DFT results

Crystal	System	Theory	Hirshfeld charge on Ge [e]	Summed Hirshfeld atomic charges of the bis(trimethylsilyl)amido ligand [e]	OH group charge (Hirshfeld) [e]	Hirshfeld Nα − Nβ for the Ge atom	Hirshfeld spin population on the bis(trimethylsilyl)amido ligand	sum of Hirshfeld spin populations on O and H of the hydroxo ligand
gaseous Ge(hmds)(OH)⁻	doublet, anion of: (bis(trimethylsilyl)amido)(hydroxo)germanium	ωB97X-D3(BJ)	-0.06	-0.63	-0.30	0.70	0.22	0.08